First-principles data

[PBE] skutterudite YOs₄P₁₂ (remark: doubtful: it includes the strain energy of another functional's geometry): formation energy from the elements = -0.59 eV atom⁻¹